DFT results

compound  symmetry  system  theory  remark  result
GaAl5N6  P31m, No. 157  neutral vacant N site (site 3 of 3), pure-element reservoirs, 36-atom supercell  DFT-PBE  -  defect formation energy 5.19 eV
HfZr3  P6_3/mmc, No. 194  Na replacing Zr, 8.33% Na-doped  DFT-PBEsol  -  length of lattice vector a 6.387 Å; cell length c 5.055 Å; mean distance between the dopant and its 12 nearest neighbours 3.171 Å; ΔV_atom/V_atom 0.274 %
(100) ZnSnN2 surface  Pca2_1, No. 29  11.8-Å-thick slab  PET-MAD-S 1.6 (machine-learned potential)  -  surface energy γ 1.38 J/m²
(11-20) In3As2Sb surface  P3m1, No. 156  4.4-Å-thick slab  PBE+D3  -  E_vac − E_VBM 4.89 eV
(11-20) CdZnTe2 surface  P3m1, No. 156  4.5-Å-thick slab  DFT-PBE  -  electron affinity χ 3.23 eV
(100) VMnP surface  P4/nmm, No. 129  8.7-Å-thick slab  WC  doubtful  magnetization M 0.50 Bohr magnetons per atom
(010) ScNbSi2 surface  Pmc2_1, No. 26  10.4-Å-thick slab  DFT (LDA)  -  work function Φ 3.58 eV
CdS  I-4m2, No. 119  Mn replacing Cd, 6.25% Mn doping, +2% biaxial strain in the (001) plane  DFT-PBE  -  length of lattice vector a 4.275 Å; cell length c 5.698 Å; mean distance between the dopant and its 4 nearest neighbours 2.438 Å; ΔV_atom/V_atom -1.006 %
(010) Al2B2N3P surface  Cm, No. 8  6.7-Å-thick slab  PET-MAD-S 1.6 (machine-learned potential)  -  surface energy γ 1.14 J/m²
AuBr  P4_2/ncm, No. 138  free-standing 2D crystal, 2 layers thick  PBE+D3(BJ)  -  electron affinity χ 3.68 eV
HfTaTe4  P-3m1, No. 164  neutral vacant Hf site, pure-element reservoirs, 24-atom supercell  PBE+D3(BJ)  -  defect formation energy 4.00 eV
Bi2Sb4Se3Te6  C2/m  sheet, 1 layer  PET-OMat-S+D3(BJ) (machine-learned potential)  -  cleaving energy 0.38 J/m²
CoNiGeSi  P2_1, No. 4  -  MACE-MPA-0 (machine-learned potential)  -  lowest Γ-point phonon frequency excluding acoustic modes (imaginary reported as negative) 129.3 cm^-1
(11-20) WN2 surface  P-6m2, No. 187  5.8-Å-thick slab  DFT (r2SCAN)  -  surface energy γ 3.69 J/m²
cubic SrTiO3  -  Nb replacing Ti, 1-in-8 replacement  DFT-PBE  doubtful  total magnetization of the cell 0.001 Bohr magnetons; maximum spin magnetic moment on a single atom 0.000 Bohr magnetons
Ge4STeSe2  Pm, No. 6  -  DFT (LDA)  -  directionally averaged hole effective mass (harmonic mean) 0.770 m₀